[DFT-HSE06] S-decorated O vacancy near the interface of amorphous SiO2 on amorphous InGaZnO4 (interface model 2), 1.3 Å from interface 2 on the amorphous InGaZnO4 side (remark: one site in one model; this method missed its lab check): isotropic S-33 hyperfine coupling constant of the atom with the largest spin density, charge state +1 = 60.3 MHz
[DFT-HSE06] Si dangling bond (backed by two Ge and one Si) with added S near the interface of HfO2/SiO2 on Si0.75Ge0.25(001) strained to Si, d = 0.6 Å from interface 4 into Si0.75Ge0.25, lower Si0.75Ge0.25(001)/SiO2 interface (remark: one site in one model; this method missed its lab check): isotropic S-33 hyperfine coupling constant of the atom with the largest spin density, charge state 0 = 6.6 MHz
[DFT-HSE06] V_O + SH complex near the a-Al2O3/a-InGaZnO4 interface, 0.6 Å from interface 1 on the amorphous Al2O3 side (remark: one site in one model; the passivant doesn't stay bonded at the defect; this method missed its lab check): isotropic S-33 hyperfine coupling constant of the atom with the largest spin density, charge state +2 = 112.0 MHz
[HSE06+D3(BJ)] S on O's site near the interface of amorphous Al2O3 on monolayer MoS2, 1.0 Å into the amorphous Al2O3 from interface 1, at a site bonded to 3 Al (remark: one site in one model; this method missed its lab check): isotropic S-33 hyperfine coupling constant of the atom with the largest spin density, charge state +1 = 96.0 MHz